DFT results

DFT-LDA run on trigonal Ag3LaAs2 (P-3m1) finished: volume = 19.5 Å³/atom
hybrid DFT (HSE06) run on tetragonal Sc3ZrPt2 (P4/mmm) finished: formation energy = -0.92 eV/atom
HSEsol+SOC run on orthorhombic tantalum diselenide (Fmm2), biaxial ε∥ = +1%, (010) plane finished: density of states within about 0.2 eV of the Fermi level = 0.497 states/eV per atom, mean Fermi velocity = 3.793 10⁵ m/s
PBEsol+SOC run on trigonal MnCo3Ga2 (P-3m1) finished: magnetic moment = 0.74 μB/atom
DFT (PBEsol) run on BaSrCuAsO (Cm) finished: volume = 22.2 Å³/atom
SG4 run on tetragonal UWN4 (P4/mmm) (remark: without LO-TO splitting) finished: highest zone-center phonon = 734 cm-1
mBEEF run on monoclinic FePdNi (C2/m) finished: volume = 12.5 Å³/atom
PET-OMat-S (machine-learned potential) run on tetragonal Fe3Pd4Si (I4/mmm) (remark: not the ground state) finished: bulk modulus = 140 GPa